Within RPBE, a 3-atom Mg cluster on bare β-Mo2N(001) (lowest form found, unreacted with the surface) (remark: the same calculation in r2SCAN+rVV10 missed its lab check) is found to have a cluster binding energy per atom vs. separated adatoms on the surface (positive = bound) of 0.25 eV, an E_(N−1) + E<sub>1</sub> − E<sub>N</sub> (adsorbed clusters and isolated adatom) of 0.45 eV, a formation energy per atom relative to the bulk metal of -0.07 eV and a per-atom atomisation energy of the adsorbed cluster into gas-phase atoms, leaving the clean slab of 1.41 eV. Within ωB97M-V/SMD//B3LYP-D4, the oxidative reaction between the HO<sub>2</sub>⁻ ion and the Ge–H bond of Ge(SiH<sub>3</sub>)<sub>2</sub>(OH)–H (model cluster for SiGe) in aqueous medium (concerted oxidation with 3 additional explicit waters, etchant concentration 1 mol L⁻¹) (remark: this method missed its lab check) is found to have an E<sub>el</sub>(reactant complex) − E<sub>el</sub>(separated reactants) of -30.2 kJ mol⁻¹ and a ΔE<sub>elec</sub> of the product complex vs. separated reactants of -420.1 kJ mol⁻¹. the gas-phase formation of TaClI<sub>4</sub> and BCl<sub>2</sub>I from TaI<sub>5</sub> and BCl<sub>3</sub> via ligand exchange was studied in ωB97M-V//ωB97X-D3(BJ) (remark: not checked against measurements), where its enthalpy of reaction at 298 K equals 9.5 kJ mol⁻¹, its reaction free energy ΔG at 100 °C and 1 bar equals 1.6 kJ mol⁻¹, its reaction free energy ΔG at 200 °C and 1 bar equals -1.0 kJ mol⁻¹, its reaction free energy ΔG at 300 °C and 1 bar equals -3.6 kJ mol⁻¹ and its reaction free energy ΔG at 400 °C and 1 bar equals -6.4 kJ mol⁻¹. The Ge–Hf complex (GeZr–HfZr) in baddeleyite (ZrO<sub>2</sub>) (charge +1, spin 1/2, about C1 symmetry, nucleus: Hf with 7 O at 2.02 to 2.26 Å, part of the defect, 2.13 Å from the atom with the most spin) was studied in PBEsol on HSE06 geometries (remark: the isotropic part lacks core polarization), where its ¹⁷⁷Hf isotropic hyperfine parameter a<sub>iso</sub> equals -15.8 MHz and its dipolar ¹⁷⁷Hf hyperfine coupling constant T (A∥ = a<sub>iso</sub> + 2T) equals -0.61 MHz. Within RPBE//r²SCAN+rVV10, the etch step (*Si)GeF3 + HF(g) + H2O(g) → *SiH + GeF4(g) + H2O(g) (HF breaking the last Ge-Si back bond, with H2O as the proton's relay; once the site has reacted with 2 HF) on Si<sub>0.5</sub>Ge<sub>0.5</sub>(100)-2×1 with one H saturating the dangling bond of each dimer atom (Ge site with initial Ge-F bond lengths of 1.73, 1.75 and 1.75 Å and Ge-Si of 2.39 Å, cleavage of the 2.39 Å bond, 1.22 nm² surface cell) (remark: r2SCAN+rVV10 missed its lab check on barriers; a lower path may exist; one random arrangement of the alloy) is found to have an E<sub>act</sub> (adsorbed reactants → TS) of 2.69 eV and an energy of the transition state with respect to the infinitely separated reactants of 2.33 eV. Within PBEsol at r²SCAN's lattice, the Al–Si complex (AlGe–SiGe) in α-quartz GeO<sub>2</sub> (charge -1, C1 symmetry, local vibrational mode: the 2nd highest of 11, mostly of atoms other than the defect's Si and Al) (remark: its lab check passed, but had no case like this; may lie within the host's longitudinal optical band) is found to have a harmonic frequency ω of 977 cm^-1. the cleavage of Al(C<sub>2</sub>H<sub>5</sub>)<sub>3</sub>Cl* into Al(C<sub>2</sub>H<sub>5</sub>)<sub>3</sub>* and Cl* on Al/Cu-terminated η2-CuAl(001) (setting with b shortest and a longest) was studied in harmonic transition-state theory on rev-vdW-DF2 (remark: this method missed its lab check on barriers; only an estimate, as no saddle converged), where its base-10 logarithm of the forward reaction rate constant in s⁻¹ at 200 °C equals 5.0, its base-10 logarithm of the forward reaction rate constant in s⁻¹ at 300 °C equals 6.4, its base-10 logarithm of the forward reaction rate constant in s⁻¹ at 400 °C equals 7.4 and its log₁₀(k_−1/s⁻¹), reverse step, per site with θ = 1 for each reacting adsorbate, T = 300 °C equals 4.6. Within LAK on r²SCAN geometries, an O atom (bonded to 4 In; 2.73 Å from the defect) at an O vacancy holding one H (charge -1; as H on metal; the missing O was bonded to 3 In; nearest metals In at 1.7 Å, In at 1.9 Å, In at 2.2 Å, In at 3.3 Å and In at 3.7 Å) in In<sub>2</sub>O<sub>3</sub> in the amorphous phase (remark: such values missed their lab check; a learned potential made the glass; the structure isn't a minimum in HSE06; it may ionize in a larger cell; metals trap two of the electrons, and in HSE06 such forms are almost never as stable as charge +1) is found to have a ¹⁷O QCC (C_Q) of 2.25 MHz. MoO(OH)<sub>2</sub>Cl<sub>2</sub> + H<sub>2</sub>O → MoO(OH)<sub>3</sub>Cl + HCl (gas-phase protonolysis) was studied in CCSD(T)//ωB97X-D3(BJ) (remark: the same calculation in ωB97M-V missed its lab check on activation energies; the saddle lies below the separated products; its basis overbinds saddles with such heavy atoms, so the barrier is probably too low), where its enthalpy of activation at 298 K (singlet pathway, from separated reactants) equals 10.5 kJ mol⁻¹. Within GGA-PBEsol, the band of the skeletal bend at N bonded to two C and Hf (mixed with the Hf-N stretch of N bonded to two C and Hf; rock of CH3 bonded to N; the higher in wavenumber of 2 such; one mode per cell) at the reacting site after the step SiMe2(NMe2)2 → SiMe2(NMe2)* + NMe2* on pristine m-HfO<sub>2</sub>(-111) surface (1.3 nm² surface cell) (remark: such values missed their lab check in r2SCAN+rVV10; the product may have lower forms) is found to have a harmonic frequency ω of 510 cm^-1. Within transition-state theory on ωB97M-V//r²SCAN+rVV10, the ligand transfer O* + NbCl5 → O-NbCl4* + Cl*, which hands Cl to a top Al atom (originally bonded to 3 O) on bare amorphous Al2O3 (1.11 nm² cell) (remark: not checked against measurements; a higher saddle may lie on the way; a ligand has nearly transferred in the adsorbed state; one patch of a glass that a learned potential made) is found to have a log10 k (k in s⁻¹) at 150 °C, starting from the adsorbed state of 2.9, a log10 k (k in s⁻¹) at 250 °C, starting from the adsorbed state of 4.7 and a log10 k (k in s⁻¹) at 350 °C, starting from the adsorbed state of 5.9. An In atom (bonded to 5 O; 3.70 Å from the defect) at interstitial H (charge +1; as a hydroxyl; nearest metals Zn at 2.4 Å, Zn at 2.4 Å, Zn at 2.5 Å, Zn at 2.6 Å and In at 2.8 Å) in indium zinc oxide (amorphous, 1 In per 2 Zn) was studied in r²SCAN (remark: not checked against measurements; a learned potential made the glass; without the cell's charged background, about 0.2 eV higher per unit of positive charge; with the core hole its sign may differ), where its In 1s binding energy shift in the initial-state approximation, relative to the In mean in the pristine film equals 0.18 eV and its ΔE<sub>B</sub>(In 1s, initial state) with respect to the same site in the defect-free cell equals 0.02 eV. The band of the antisymmetric C-H stretch of CH3 bonded to N (the higher in wavenumber of 2 such; 5 modes per cell) at the reacting site before the step O-Mo(NMe2)3* → O-MoH(NMe2)2* + MeN=CH2 (earlier: Mo(NMe2)4 binds at O-H and loses NMe2 as HNMe2) on (101)-oriented alpha-cristobalite SiO<sub>2</sub> with 4.9 Q3 Si-OH surface sites per nm² (1.6 nm² surface cell) was studied in r²SCAN+rVV10 (remark: not checked against measurements), where its infrared intensity per cell for polarization perpendicular to the surface equals 5.4 km/mol. Within r²SCAN+rVV10, a neutral Sb atom on N's site in 2×2-reconstructed GaN(0001) surface with N adatoms and H coverage (1.05 nm² supercell) is found to have a d<sub>avg</sub> of the Sb–host bonds with Sb in atomic layer 6 of 2.52 angstrom. Within ωB97M-V/SMD//B3LYP-D4, aqueous-phase scission of the zirconium–oxygen bond in Zr(OH)F<sub>2</sub>-OZr(OH)<sub>3</sub> (a molecular model for ZrO<sub>2</sub>) by the OH⁻ ion (hydrolysis reaction, 3 additional explicit waters, etchant concentration 1 mol/L) (remark: this method missed its lab check; the change with temperature is unreliable; the metal has fewer neighbors than in many solids, so may react far more easily than its film; the metal may hold too few waters; ωB97M-V's barriers on metals are below measured ones; forms with a further bridge, which can be much lower, were left out) is found to have a Δ‡G at 80 °C (greatest increase from the reactants or any preceding local minimum) of 64.2 kJ mol⁻¹ and a log10 of the reaction rate per bond in 1/s from the Eyring equation at 80 °C with 1 M etchant of 3.4. ZrH<sub>3</sub>Cl + H<sub>2</sub> → ZrH<sub>4</sub> + HCl (gas-phase protonolysis) was studied in ωB97X-D3(BJ), where its Zr-H distance (new bond, first product) equals 1.85 angstrom, its BO_Mayer(Zr–H) of the new bond in product 1 equals 0.96, its net atomic charge of Zr in the first product by Hirshfeld partitioning equals 0.73 e, its r(H–Cl) for the bond formed in the second product equals 1.28 angstrom and its Mayer bond order between the newly bonded H and Cl atoms in the second product equals 0.99. Rh on the Mg site (RhMg) in ordered Mg<sub>0.5</sub>Zn<sub>0.5</sub>O (Pmc2<sub>1</sub>) (ordered alloy) was studied in HSE, where its zero-phonon line energy E<sub>ZPL</sub> for capture of an electron by the defect with charge +1 equals 2.08 eV, its Franck–Condon shift for electron capture at charge +1 equals 1.40 eV, its mean phonon energy E<sub>ph</sub> for capture of an electron by the +1 charge state equals 62 meV, its lower bound on the HR factor for electron capture at charge +1 equals 22.7 and its classical nonradiative multiphonon (NMP) barrier for electron capture in charge state +1 equals 0.08 eV. perovskite SrZrO<sub>3</sub> with 1 Ga_Zr and 1 Ta_Zr substitutions in 8 formula units (stress-free P-1 structure, most stable ordering found, pseudocubic frame with a ≤ b ≤ c) was studied in PBEsol on r²SCAN+rVV10 geometries (remark: not checked against measurements), where its average Born effective charge of O along the a axis equals -2.77 e, its average Born effective charge of O along the b axis equals -2.78 e and its mean cc component of the Born effective charge tensor of O equals -2.76 e. K on the Al site (KAl) in yttrium aluminum garnet (Y<sub>3</sub>Al<sub>5</sub>O<sub>12</sub>) (site 16a, first shell 6 × O at 1.92 Å on average, μ<sub>i</sub> = μ<sub>i</sub>(elemental)) was studied in HSE (remark: not checked against measurements), where its E<sub>form</sub> at the VBM (q = 0) equals 11.96 eV. Within LAK on r²SCAN geometries, a Zn atom (bonded to 4 O; 2.37 Å from the defect) at interstitial H (charge +1; as a hydroxyl; nearest metals Zn at 2.4 Å, Zn at 2.4 Å, In at 2.7 Å, In at 2.9 Å and Ga at 3.0 Å) in a-InGaZnO (In:Ga:Zn = 3:1:1) (remark: such values missed their lab check; a learned potential made the glass) is found to have a QCC C_Q for Zn-67 of 7.1 MHz. Within r²SCAN on HSE06 geometries, Zn on Ga's site next to Zn on Ga's site in wurtzite GaN (P63mc) (charge 0, spin 1, about Cs symmetry, nucleus: N with 3 Ga at 1.92 to 1.94 Å and 1 Zn at 2.02 Å, 3.21 Å from the atom with the most spin, mean of 2 alike) (remark: probably depends on the cell's size; the sign means little, as η is near 1) is found to have an e²Qq/h (¹⁴N) of 0.30 MHz. Within harmonic transition-state theory on RPBE//rev-vdW-DF2, the reaction AlHF2* → AlHF* + F* on Ir(111) (remark: a bond is so stretched that an adsorbate may be little more than its pieces; no saddle was found on the path) is found to have a base-10 logarithm of the forward reaction rate constant in s⁻¹ at 200 °C of 1.2, a base-10 logarithm of the forward reaction rate constant in s⁻¹ at 300 °C of 3.4 and a base-10 logarithm of the forward reaction rate constant in s⁻¹ at 400 °C of 4.9. Within ωB97M-V//ωB97X-D3(BJ), an intermediate of the gas-phase ligand exchange Mo(CH2CHCH2)Cp(CO)2 + AlH(CH3)2 → MoHCp(CO)2 + Al(CH2CHCH2)(CH3)2 (in the singlet state, with the new bonds and those yet to be cleaved) (remark: not checked against measurements) is found to have an enthalpy at 298 K with respect to the infinitely separated reactants of -42.3 kJ mol⁻¹. The reaction Zr* + 4 F* + 2 Hacac(g) → Zr vacancy + ZrF2(acac)2(g) + 2 HF(g) at a top Zr atom (originally bonded to 6 F; already out on the surface, 6.4 Å from its lattice site) on fluorine-terminated m-ZrO<sub>2</sub>(-111) with a F surface density of 18.0 nm⁻² (on a reconstructed surface, cell area 1.33 nm²) was studied in ωB97M-V//r²SCAN+rVV10 (remark: r2SCAN+rVV10 missed its lab check on which materials etch; the last uptake includes an O atom's return to its site; the surface has many rebuilt forms, and lower ones may exist; the surface is metastable, as it has a lower form), where its overall reaction energy per atom removed equals 1.93 eV. Within HSE06 on r²SCAN geometries, C-site Al impurity at the 90-degree Shockley partial dislocation in C (Fd-3m) (Burgers vector 1/6⟨112⟩, line along ⟨110⟩, glide plane (111), core structure: glide set, with the double-period reconstruction, one defect per 10.1 Å of line) (remark: the same calculation in r2SCAN missed its lab check in Si) is found to have a defect–dislocation binding energy for q = -1, positive for attraction of 3.51 eV and a defect–dislocation binding energy for q = 0, positive for attraction of 3.62 eV. La on the Sn site (LaSn) in rutile SnO<sub>2</sub> (P4<sub>2</sub>/mnm) (charge state -1, free-carrier scattering neglected, defect concentration 1 × 10²⁰ cm⁻³, directionally averaged) was studied in r²SCAN + T-matrix and Boltzmann transport (remark: this method missed its lab check on dopants that give free carriers; the defect's scattering is probably a little low), where its lattice thermal conductivity κ<sub>L</sub> at 300 K including only the force-constant perturbation of the defect equals 31.2 W/m-K. Within optB86b-vdW, a bilayer of PtSSe (Se-Pt-S from the bottom) on PtSe2 in AbC AcB stacking (sites lettered from the bottom, anions in capitals, strained to a common lattice) (remark: not checked against measurements; sensitive to the choice of valence shells) is found to have a vdW gap d<sub>vdW</sub> (atomic plane to atomic plane) of 2.881 angstrom. Rh on the Ti site (RhTi) in rhombohedral BaTiO<sub>3</sub> was studied in HSE (remark: the carriers may be the host's own; a charge may not be stable; a further charge may be stable), where its lowest stable defect charge state equals -3 e. Within TASK on r²SCAN geometries, AlP:Mg (F-43m, [Mg] = 1.5×10²¹ cm⁻³, 6.25% of the Al sublattice) (periodically doped with neutral impurities, r2SCAN cell parameters from before doping, excluding SOC) (remark: the same calculation in HSE06 missed its lab check) is found to have an optical effective mass of the valence-band holes of 0.724 m_0 and a ħω_p of 1.70 eV. The ligand transfer F* + BCl3 → Cl* + BFCl2, which hands Cl to a top Al atom (originally bonded to 5 F) on (11-20)-oriented α-AlF<sub>3</sub> (1.39 nm² supercell) was studied in r²SCAN+rVV10 (remark: this method missed its lab check on barriers; a lower path may exist), where its E(TS) − E(adsorbed state) equals 0.32 eV, its E<sub>TS</sub> − E<sub>separated</sub> reactants equals -0.98 eV, its reverse barrier from the adsorbed products equals 0.08 eV and its maximum energy climb along the path through desorption, from any state to a later one equals 0.98 eV. Within harmonic transition-state theory on RPBE//rev-vdW-DF2, the splitting of surface-bound SiH<sub>3</sub>Cl into surface-bound SiH<sub>2</sub>Cl and H on the Co/Si-terminated (100) face of CoSi already carrying 3.4 CO adsorbates per square nanometer (supercell area of 1.17 nm²) (remark: it may split as it lands) is found to have a base-10 logarithm of the forward reaction rate constant in s⁻¹ at 200 °C of 10.2, a base-10 logarithm of the forward reaction rate constant in s⁻¹ at 300 °C of 10.7 and a base-10 logarithm of the forward reaction rate constant in s⁻¹ at 400 °C of 11.2. Within r²SCAN, potassium interstitial in amorphous NbN (relaxation started from the biggest holes in the network, averaged over sites) (remark: this method missed its lab check; a learned potential made the glass; some hops end in hardly any well; the glass settled further at some sites; single hops understate the barrier to diffusion) is found to have a smallest single-jump activation barrier of 3.65 eV and an E<sub>sol</sub>(TS) of the lowest-barrier hop, ref. bulk K of 5.82 eV.